r2SCAN+rVV10 run on InGaAlSb3 (space group Imm2, #44) finished: highest mode slope = 6.4 cm-1/GPa, highest mode Gruneisen parameter = 1.04, least Gruneisen parameter of modes from 50 cm-1 = -1.1, bulk modulus = 53 GPa
DFT (r2SCAN) run on hexagonal CaAl2O4 finished: rms displacement at 298 K (Ca, c) = 0.092 Å, rms displacement at 298 K (Ca, perpendicular to c) = 0.098 Å, rms displacement at 298 K (Al, c) = 0.079 Å, rms displacement at 298 K (Al, perpendicular to c) = 0.071 Å, rms displacement at 298 K (O, c) = 0.105 Å, rms displacement at 298 K (O, perpendicular to c) = 0.093 Å
HSE06+SOC run on BaBiO(BO3) (space group Pnma, #62), n-type carriers finished: highest power factor over relaxation time (300 K) = 19 ×10¹⁰ W/(m K² s), highest power factor over relaxation time (600 K) = 37 ×10¹⁰ W/(m K² s), highest power factor over relaxation time (900 K) = 48 ×10¹⁰ W/(m K² s)
DFT (r2SCAN) run on La2RhSi3 (space group P6/mmm, #191) finished: electron phonon coupling lambda = 0.30, three lowest branches share of lambda = 15 %, superconducting temperature = 0.00 K, superconducting temperature anisotropic = 0.00 K, Sommerfeld coefficient with phonon enhancement = 5.8 mJ/(K² mol of formula units), states of both spins at Fermi level = 0.32 per eV per atom
DFT (r2SCAN) run on MoO3 (space group Pna2_1, #33) finished: highest mode slope = -1.6 cm-1/GPa, highest mode Gruneisen parameter = -0.04, bulk modulus = 27 GPa
DFT (r2SCAN) run on Sc2TiN3 (space group I4/mmm) finished: resistivity at 300 K (a) = 21 μΩ cm, resistivity at 300 K (c) = 15 μΩ cm
r2SCAN+rVV10 and r2SCAN run on SmOBr (space group P4/nmm) finished: electron Frohlich coupling = 2.61, electron polaron binding = 100 meV, electron polaron mass = 1.2 m_e, hole Frohlich coupling = 4.69, hole polaron binding = 188 meV, mean longitudinal polar phonon = 37 meV
DFT (r2SCAN) run on BaPtIn2 (space group Cmcm, #63) finished: plasma energy = 3.8 eV, root mean square Fermi speed = 0.61 ×10⁶ m/s, coupling weighted logarithmic mean phonon energy = 8.4 meV, coupling weighted root mean square phonon energy = 10 meV, lambda times mean square phonon energy = 37 meV², phonon energy below which half of lambda lies = 8.7 meV
DFT (r2SCAN) run on ordered CuIn0.5Al0.5Se1.5S0.5 (space group P1, #1), at 300 K finished: lattice thermal conductivity = 4.8 W/(m K), isotopically pure lattice thermal conductivity = 4.9 W/(m K), lattice thermal conductivity in 100 nm grains = 2.0 W/(m K), lattice thermal diffusivity = 2.8 mm²/s, isochoric heat capacity = 1.73 MJ/(m³ K), heat capacity weighted anharmonic linewidth percent of frequency = 2.8
r2SCAN+rVV10 run on InGa3Sb4 (space group P-43m) (remark: without LO-TO splitting) finished: top optical phonon = 215 cm-1
r2SCAN+U run on Mg6ZnMnO8 (space group P4/mmm) finished: highest phonon frequency = 657 cm-1, highest longitudinal phonon frequency at gamma = 652 cm-1, mean phonon frequency = 361 cm-1, Debye temperature of the mean phonon frequency = 692 K, widest phonon gap = 0 cm-1, zero point energy = 67.1 meV/atom
DFT (r2SCAN) run on BaNb2F12 (space group P1) (remark: signs depend on the cell's orientation) finished: Pockels coefficient (r11) = -0.32 pm/V, Pockels coefficient (r63) = 0.29 pm/V, Pockels coefficient (r62) = -0.21 pm/V, Pockels coefficient (r41) = 0.13 pm/V, Pockels coefficient (r31) = -0.12 pm/V, Pockels coefficient (r32) = 0.00 pm/V
r2SCAN+rVV10 run on Ba2SrIn2As4 (space group C2/m, #12), at 600 K finished: frequency below which heat is carried in 100 nm grains (50%) = 41 cm-1, frequency below which heat is carried in 100 nm grains (90%) = 97 cm-1
DFT (r2SCAN) run on ordered AgAlTe1.5Se0.5 (space group C2, #5) finished: rms displacement along one axis (Al, 0 K) = 5.4 pm, rms displacement along one axis (Al, 300 K) = 11.6 pm, rms displacement along one axis (Se, 0 K) = 4.6 pm, rms displacement along one axis (Se, 300 K) = 12.2 pm, rms displacement along one axis (Ag, 0 K) = 5.4 pm, rms displacement along one axis (Ag, 300 K) = 17.3 pm
r2SCAN+rVV10 run on CsSmMnSe3 (space group Cmcm, #63) finished: isochoric specific heat at 298 K = 0.251 J/(g K)
r2SCAN and r2SCAN+rVV10 run on Sr3SnS4 (space group Pmm2, #25) finished: highest polar longitudinal frequency = 286 cm-1
DFT (r2SCAN) run on Ca2NiCoN2 (space group Pmmm, #47) finished: nearest neighbours (Ni–N) = 1.77 Å, nearest neighbours (Co–N) = 1.78 Å, nearest neighbours (Ca–N) = 2.49 Å
r2SCAN+SOC run on CuMgVO4 (space group Cmcm), holes (remark: The undoped crystal's own electrons and holes change the coefficient by 10 μV/K or more up to 10¹⁸ per cm³ at 900 K, and the second set's often at heavier doping and lower temperature too. Those values hang on the gap, and on giving electrons and holes the same relaxation time. r2SCAN usually makes a gap too narrow. HSE06 gives these bands a gap of 2.62 eV) finished: Seebeck coefficient at 300 K (doping 1e+18 per cm³) = 774 μV/K, Seebeck coefficient at 300 K (doping 1e+19 per cm³) = 576 μV/K, Seebeck coefficient at 300 K (doping 1e+20 per cm³) = 379 μV/K, Seebeck coefficient at 300 K (doping 1e+21 per cm³) = 191 μV/K
DFT (r2SCAN) run on half-Heusler HfNiSn, at 300 K finished: frequency below which heat is carried (50%) = 69 cm-1, frequency below which heat is carried (90%) = 144 cm-1
r2SCAN+rVV10 run on TlYTe2 (space group R-3m, #166), at 300 K finished: frequency below which heat is carried (50%) = 28 cm-1, frequency below which heat is carried (90%) = 144 cm-1
r2SCAN+SOC run on CaZn2N2 (space group P-3m1, #164) finished: undoped Seebeck coefficient with scattering by density of states (600 K) = -936 μV/K, undoped Seebeck coefficient with scattering by density of states (900 K) = -621 μV/K
r2SCAN+SOC run on Cu3AsSe3S (space group Cm, #8) (remark: The undoped crystal's own electrons and holes change the coefficient by 10 μV/K or more up to 10²¹ per cm³ at 300 K, up to 10²¹ at 600 K and up to 10²¹ at 900 K, and the second set's often at heavier doping and lower temperature too. Those values hang on the overlap, and on giving electrons and holes the same relaxation time. r2SCAN can close a real gap. HSE06 gives these bands no gap) finished: undoped Seebeck coefficient (third, 300 K) = 45 μV/K, undoped Seebeck coefficient (third, 600 K) = 76 μV/K, undoped Seebeck coefficient (third, 900 K) = 94 μV/K
hybrid DFT (HSE06) run on BaYCuO3 (space group Cmcm, #63) finished: electronic permittivity = 3.96, refractive index = 1.99, birefringence = 0.083, reflectance below the gap = 0.110, electronic polarisability = 12.1 Å³ per formula unit
HSE06+SOC run on cryolite-type Na3GaF6, p-type carriers (remark: The holes are so heavy that they may hop rather than move in bands, which the calculation assumes) finished: highest power factor over relaxation time (300 K) = 4.2 ×10¹⁰ W/(m K² s), highest power factor over relaxation time (600 K) = 4.0 ×10¹⁰ W/(m K² s), highest power factor over relaxation time (900 K) = 4.3 ×10¹⁰ W/(m K² s)